Simulation summary

We ran r2SCAN + SOC on PtNi$_{14}$Cr (P4/mmm, #123) and found that its μ$_{orb}$ of Cr (spins ∥ c) is -0.010 μB and its Cr orbital moment for magnetization along the a axis is -0.012 μB.
When YMnIr (Imma) is calculated with r2SCAN + SOC, the Mn orbital magnetic moment (spin quantization axis along b) is 0.017 μB and the μ$_{orb}$ of Mn (spins ∥ c) is 0.015 μB.
When CuCo$_{2}$Y (R3m, #160) is calculated with r2SCAN + SOC, the μ$_{orb}$ of Y (spins ∥ c) is -0.004 μB and the Y orbital moment for magnetization along the a axis is -0.010 μB.
When Pd12PtCu3 (P4/mmm) is calculated with r2SCAN + SOC, the μ$_{orb}$ of Pt (spins ∥ c) is 0.099 μB and the Pt orbital moment for magnetization along the a axis is 0.197 μB.
We ran r2SCAN + SOC on Pt$_{5}$NiMg$_{4}$ (P4/mmm, #123) and found that its μ$_{orb}$ of Ni (spins ∥ c) is 0.060 μB and its Ni orbital moment for magnetization along [110] is 0.074 μB.
We ran r2SCAN + SOC on VNi$_{2}$Ge (P4/mmm, #123) and found that its μ$_{orb}$ of V (spins ∥ c) is 0.007 μB and its V orbital moment for magnetization along the a axis is 0.004 μB.
We ran r2SCAN + SOC on PtNiCoHf (Pmmm, #47) and found that its μ$_{orb}$ of Ni (spins ∥ c) is -0.003 μB.
When Co$_{4}$Mn$_{3}$Cr (I4/mmm, #139) is calculated with r2SCAN + SOC, the μ$_{orb}$ of Cr (spins ∥ c) is -0.007 μB, the Cr orbital moment for magnetization along the a axis is -0.012 μB and the Co orbital moment for magnetization along the a axis is 0.050 μB.
When RuMnSrGe$_{2}$ (I$\bar{4}$m2, #119) is calculated with r2SCAN + SOC, the μ$_{orb}$ of Mn (spins ∥ c) is 0.028 μB, the μ$_{orb}$ of Ru (spins ∥ c) is 0.031 μB, the μ$_{orb}$ of Ge (spins ∥ c) is 0.003 μB, the Mn orbital moment for magnetization along the a axis is 0.018 μB, the Ru orbital moment for magnetization along the a axis is 0.006 μB and the Ge orbital moment for magnetization along the a axis is 0.001 μB.
When CoNb (Pnma, #62) is calculated with r2SCAN + SOC, the Nb orbital magnetic moment (spin quantization axis along b) is 0.009 μB.
We ran r2SCAN + SOC on Al$_{13}$Mn$_{4}$Si$_{4}$ (F$\bar{4}$3m, #216) and found that its Mn orbital moment for magnetization along [1 1 $\bar{1}$] is 0.009 μB and its Mn orbital moment for magnetization along [1 $\bar{1}$ 0] is 0.009 μB.
We ran r2SCAN + SOC on ZnRh$_{6}$Fe (P4/mmm, #123) and found that its μ$_{orb}$ of Fe (spins ∥ c) is 0.065 μB and its Fe orbital moment for magnetization along the a axis is 0.056 μB.
When Rh$_{2}$NiV (R$\bar{3}$m, #166) is calculated with r2SCAN + SOC, the μ$_{orb}$ of Ni (spins ∥ c) is 0.033 μB, the μ$_{orb}$ of Rh (spins ∥ c) is 0.009 μB, the Ni orbital moment for magnetization along the a axis is 0.032 μB and the Rh orbital moment for magnetization along the a axis is 0.009 μB.
When TiMn$_{2}$Ba$_{3}$O$_{9}$ (P6$_{3}$/mmc, #194) is calculated with r2SCAN + SOC, the Mn orbital moment for magnetization along the a axis is -0.013 μB.
When NbFeCoAl (F-43m) is calculated with r2SCAN + SOC, the μ$_{orb}$ of Fe (spins ∥ c) is 0.028 μB and the Fe orbital moment for magnetization along the a axis is 0.028 μB.
When Fe4CoSiB2 (I4/mcm) is calculated with r2SCAN + SOC, the Si orbital moment for magnetization along the a axis is -0.002 μB and the B orbital moment for magnetization along the a axis is -0.002 μB.
When AuPt$_{5}$Fe$_{4}$ (P4/mmm, #123) is calculated with r2SCAN + SOC, the Au orbital moment for magnetization along the a axis is -0.002 μB.
We ran r2SCAN + SOC on CoY$_{2}$Se (Cmcm, #63) and found that its Co orbital moment for magnetization along the a axis is 0.066 μB.
When RhNi$_{6}$Ge (C2/m, #12) is calculated with r2SCAN + SOC, the orbital moment of Rh with magnetisation in the [−0.07 0 1] direction is 0.051 μB and the orbital moment of Rh with magnetisation in the [1 0 0.57] direction is 0.067 μB.
When HfFeRh4Zn2 (P4/mmm) is calculated with r2SCAN + SOC, the μ$_{orb}$ of Hf (spins ∥ c) is -0.007 μB, the μ$_{orb}$ of Fe (spins ∥ c) is 0.058 μB, the μ$_{orb}$ of Rh (spins ∥ c) is 0.018 μB, the Hf orbital moment for magnetization along the a axis is -0.008 μB, the Fe orbital moment for magnetization along the a axis is 0.061 μB and the Rh orbital moment for magnetization along the a axis is 0.019 μB.
When CoLa$_{3}$Te (P6$_{3}$/m, #176) is calculated with r2SCAN + SOC, the μ$_{orb}$ of La (spins ∥ c) is -0.012 μB, the orbital moment of La with magnetisation in the [0.48 1 0] direction is -0.014 μB and the orbital moment of Co with magnetisation in the [0.48 1 0] direction is 0.063 μB.
We ran r2SCAN + SOC on Pt$_{6}$Fe$_{5}$V (Cmmm, #65) and found that its μ$_{orb}$ of V (spins ∥ c) is -0.002 μB and its V orbital moment for magnetization along the a axis is -0.006 μB.
We ran r2SCAN + SOC on TiMnN$_{2}$ (Pnma, #62) and found that its μ$_{orb}$ of Mn (spins ∥ c) is -0.003 μB and its Mn orbital moment for magnetization along the a axis is -0.004 μB.
We ran r2SCAN + SOC on Ga$_{2}$Ir$_{2}$CoMn$_{2}$V (P$\bar{4}$m2, #115) and found that its Co orbital moment for magnetization along [110] is 0.024 μB.
We ran r2SCAN + SOC on tetragonal Heusler FeRh$_{2}$Sb and found that its μ$_{orb}$ of Rh (spins ∥ c) is 0.008 μB, its μ$_{orb}$ of Fe (spins ∥ c) is 0.072 μB, its μ$_{orb}$ of Sb (spins ∥ c) is 0.002 μB, its Rh orbital moment for magnetization along the a axis is 0.007 μB, its Fe orbital moment for magnetization along the a axis is 0.046 μB and its Sb orbital moment for magnetization along the a axis is 0.001 μB.
We ran r2SCAN + SOC on In$_{3}$Pt$_{12}$Mo (P4/mmm, #123) and found that its μ$_{orb}$ of Mo (spins ∥ c) is 0.047 μB and its Mo orbital moment for magnetization along the a axis is 0.029 μB.
When RaMnN2 (Cmce) is calculated with r2SCAN + SOC, the μ$_{orb}$ of Mn (spins ∥ c) is -0.004 μB.
We ran r2SCAN + SOC on Fe2CoZn (P4/mmm) and found that its μ$_{orb}$ of Fe (spins ∥ c) is 0.058 μB, its μ$_{orb}$ of Zn (spins ∥ c) is -0.003 μB, its Fe orbital moment for magnetization along the a axis is 0.051 μB and its Zn orbital moment for magnetization along the a axis is -0.003 μB.
We ran r2SCAN + SOC on IrRh$_{2}$Ni$_{4}$Co (P2/m, #10) and found that its orbital moment of Co with magnetisation in the [1 0 −0.43] direction is 0.100 μB, its orbital moment of Ir with magnetisation in the [1 0 −0.43] direction is 0.082 μB, its orbital moment of Co with magnetisation in the [1 0 0.60] direction is 0.090 μB and its orbital moment of Ir with magnetisation in the [1 0 0.60] direction is 0.082 μB.
When MnCsAs (P4/nmm, #129) is calculated with r2SCAN + SOC, the μ$_{orb}$ of Mn (spins ∥ c) is 0.017 μB and the Mn orbital moment for magnetization along the a axis is 0.011 μB.
When KMnS$_{2}$O$_{8}$ (P$\bar{1}$, #2) is calculated with r2SCAN + SOC, the orbital moment of Mn with magnetisation in the [−0.76 1 0.53] direction is -0.025 μB and the orbital moment of Mn with magnetisation in the [1 0.84 −0.29] direction is -0.004 μB.
When CsFeH$_{3}$CP$_{2}$O$_{10}$ (P2$_{1}$/c, #14) is calculated with r2SCAN + SOC, the orbital moment of Fe with magnetisation in the [0.11 0 1] direction is 0.014 μB and the orbital moment of Fe with magnetisation in the [1 0 0.26] direction is 0.014 μB.